Simulation summary

Pb2Ga2Te5 (space group Cm, #8) by PBE -> density of states within about 0.2 eV of the Fermi level 0.165 states/eV per atom